{"compound": "KNaAl2Te4", "space_group": "I422, No. 97", "system": "-3% uniaxial strain along [001]", "method": "PBEsol", "mean transverse strain ε_trans [%]": 0.691}
{"compound": "Ag2MnGeSe4", "space_group": "I-42m, No. 121", "method": "LDA", "remark": "not the ground state", "computed band gap Eg [eV]": 0.0}
{"compound": "HfGeSi4N8", "space_group": "I-4, No. 82", "system": "-3% biaxial strain in the (001) plane", "method": "PET-MAD-S 1.6 (machine-learned potential)", "volume [Å^3/atom]": 10}
{"compound": "Sn5ZnSSe5", "space_group": "Pm", "method": "PBE0@PBE", "computed band gap Eg [eV]": 2.0}
{"compound": "gallium(III) antimonide", "space_group": "R-3m, No. 166", "system": "at 2 GPa", "method": "revTPSS", "volume [Å^3/atom]": 22}
{"compound": "EuAgO2", "space_group": "R-3m, No. 166", "method": "PBE", "D_calc [g/cm³]": 6.755, "mean nearest-neighbour distance [Å]": 2.127, "lattice parameter along the a axis [Å]": 3.661, "unit-cell edge length c [Å]": 18.54, "average distance from the Ag site to its 2 nearest neighbors [Å]": 2.052}
{"compound": "Zr2TaC", "space_group": "P63/mmc, No. 194", "method": "SevenNet-0 (machine-learned potential)", "volume [Å^3/atom]": 17}
{"compound": "Ir2Sb", "space_group": "Fm-3m, No. 225", "method": "PBE", "remark": "without LO-TO splitting", "highest-frequency Γ mode without LO–TO splitting [cm-1]": 228}